Calculated properties

compound, system, method, remark, result
α-cristobalite SiO2(101) with 4.9 Q³ silanols/nm², "surface O atom (bonded to Si, and to Ta of the adsorbate; level with the adsorbate-free surface's top heavy atom) beside reacted Ta(NMe2)5 (turned into C10H31N5Ta (with H from the slab, on O)), areal coverage of 0.61 per square nanometer", HSE06 ΔSCF on r2SCAN+rVV10 geometries, "its lab check passed, but had no case like this; other products may be lower", "core-level O 1s binding energy (from the vacuum level of the adsorbate-free surface, calibrated to one measured line) 536.31 eV; core-level O 1s binding-energy shift (relative to the substrate's own line) -1.64 eV"
bixbyite In2O3 exposing an adsorbate-free (111) plane, "surface O atom (bonded to 3 In, and to Hf of the adsorbate; 0.1 Å above the adsorbate-free surface's top heavy atom) beside the adsorbed product of the step HfCl4 → HfCl3* + Cl*, areal coverage of 0.56 per square nanometer", PBEsol ΔSCF on r2SCAN+rVV10 geometries, "its lab check passed, but had no case like this; the product may have lower forms", "core-level O 1s binding energy (from the vacuum level of the adsorbate-free surface, calibrated to one measured line) 534.96 eV; core-level O 1s binding-energy shift (relative to the substrate's own line) -0.15 eV"
hydroxylated α-Al2O3(0001) (15.3 bridging OH/nm²), "surface O atom (bonded to 2 Al, and to Zr of the adsorbate; level with the adsorbate-free surface's top heavy atom; one of 2 alike) beside the adsorbed product of the step O-H* + O-ZrCl3* → (O)2ZrCl2* + HCl (earlier: ZrCl4 binds at O-H and loses Cl as HCl), areal coverage of 0.73 per square nanometer", HSE06 ΔSCF on r2SCAN+rVV10 geometries, "its lab check passed, but had no case like this; the product may have lower forms", "core-level O 1s binding energy (from the vacuum level of the adsorbate-free surface, calibrated to one measured line) 534.10 eV; core-level O 1s binding-energy shift (relative to the substrate's own line) -0.06 eV"
hydroxylated monoclinic HfO2 (-111) facet with 2.3 terminal OH and 2.3 μ-OH groups per nm², "surface O atom (bonded to H and 2 Hf; 0.3 Å below the adsorbate-free surface's top heavy atom) beside intact adsorbed aniline, areal coverage of 0.76 per square nanometer", r2SCAN ΔSCF on r2SCAN+rVV10 geometries, "its lab check passed, but had no case like this", "core-level O 1s binding energy (from the vacuum level of the adsorbate-free surface, calibrated to one measured line) 536.37 eV; core-level O 1s binding-energy shift (relative to the substrate's own line) 1.16 eV; initial-state part of the O 1s shift (relative to the substrate's own line) 0.25 eV; final-state (screening) part of the O 1s shift (relative to the substrate's own line) 0.91 eV"
Ru(0001) with one hcp-bound O atom per four top-layer Ru atoms (2×2 periodicity), "surface O atom (bonded to Ru, and to Si of the adsorbate; 0.9 Å above the adsorbate-free surface's top heavy atom) beside reacted SiBr4 (split into Br2Si (on O and Ru) and 2 × Br (on Ru)), areal coverage of 0.99 per square nanometer", PBEsol ΔSCF on r2SCAN+rVV10 geometries, "its lab check passed, but had no case like this; other products may be lower", "core-level O 1s binding energy (from the Fermi level, calibrated to one measured line) 529.41 eV"
bare Ir(111), "O atom (bonded to C and Si, and to Ir of the surface) of intact adsorbed SiMe3(OMe), coverage 0.98 per nm²", r2SCAN ΔSCF on r2SCAN+rVV10 geometries, "its lab check passed, but had no case like this", "core-level O 1s binding energy (from the Fermi level, calibrated to one measured line) 531.90 eV"
"Si(100)-(2×1):H,OH with one of each on every dimer and all OH along the same edge of the row", "O atom (in CO2; bonded to C) of reacted CO2 (inserted into a surface Si-Si bond), areal coverage of 0.85 per square nanometer", r2SCAN ΔSCF on r2SCAN+rVV10 geometries, "other products may be lower; less sure, as electrons probably drifted into a level that the hole pulls down", "core-level O 1s binding energy (from the vacuum level of the adsorbate-free surface, calibrated to one measured line) 535.97 eV"
bare W(110), "O atom (bonded to C and Si, and to W of the surface) of intact adsorbed SiMe3(OMe), coverage 0.88 per nm²", r2SCAN ΔSCF on r2SCAN+rVV10 geometries, "its lab check passed, but had no case like this", "core-level O 1s binding energy (from the Fermi level, calibrated to one measured line) 532.99 eV"
pristine NiAl(110), "O atom (in C2H3O; bonded to C, and to Al of the surface; accepting an H bond from O) of reacted acetic acid (split into C2H3O (on Al and Ni) and OH (on Al and Ni)), areal coverage of 1.08 per square nanometer", PBEsol ΔSCF on r2SCAN+rVV10 geometries, "its lab check passed, but had no case like this; other products may be lower", "core-level O 1s binding energy (from the Fermi level, calibrated to one measured line) 531.53 eV"
fluorinated bixbyite Y2O3(111) at a bridging F coverage of 3.1 nm⁻², surface O atom (bonded to 4 Y; 1.8 Å below the surface's top heavy atom; one of 12 alike), HSE06 ΔSCF on r2SCAN+rVV10 geometries, "its lab check passed, but had no case like this", "core-level O 1s binding energy (from the vacuum level, calibrated to one measured line) 533.80 eV; core-level O 1s binding-energy shift (relative to the substrate's own line) -0.12 eV"
pristine AlN(10-10), "O atom (bonded to C, and to Al of the surface; one of 2 alike) of intact adsorbed CO2, areal coverage of 1.08 per square nanometer", r2SCAN ΔSCF on r2SCAN+rVV10 geometries, "its lab check passed, but had no case like this", "core-level O 1s binding energy (from the vacuum level of the adsorbate-free surface, calibrated to one measured line) 537.12 eV"
bare Mo(110), "O atom (in Cl3MoO; bonded to Mo) of the adsorbed product of the step MoOCl4 → MoOCl3* + Cl*, coverage 0.89 per nm²", RPBE ΔSCF on r2SCAN+rVV10 geometries, "its lab check passed, but had no case like this; the product may have lower forms", "core-level O 1s binding energy (from the Fermi level, calibrated to one measured line) 529.58 eV"
pristine TiN(100), "O atom (bonded to C, and to Ti of the surface; O-C 1.17 Å, O-surface Ti 2.50 Å) of intact adsorbed tricarbonyl(2,3-dimethylbutadiene)ruthenium, areal coverage of 0.86 per square nanometer", RPBE ΔSCF on r2SCAN+rVV10 geometries, "its lab check passed, but had no case like this", "core-level O 1s binding energy (from the Fermi level, calibrated to one measured line) 533.26 eV"
gaseous trimethoxy(phenyl)silane (SiPh(OMe)3), "O atom (bonded to C and Si; one of 3 alike), single molecule in vacuum", r2SCAN ΔSCF on r2SCAN+rVV10 geometries, -, "core-level O 1s binding energy (from the vacuum level, calibrated to one measured line) 537.81 eV; core-level O 1s binding-energy shift (relative to O bonded to 2 H in gaseous H2O) -2.09 eV; initial-state part of the O 1s shift (relative to O bonded to 2 H in gaseous H2O) -0.29 eV; final-state (screening) part of the O 1s shift (relative to O bonded to 2 H in gaseous H2O) -1.80 eV"
F-terminated monoclinic ZrO2(001) (7.5 bridging F/nm²), surface O atom (bonded to 4 Zr; 2.5 Å below the surface's top heavy atom; one of 8 alike), HSE06 ΔSCF on r2SCAN+rVV10 geometries, "its lab check passed, but had no case like this", "core-level O 1s binding energy (from the vacuum level, calibrated to one measured line) 536.59 eV; core-level O 1s binding-energy shift (relative to the substrate's own line) 0.42 eV"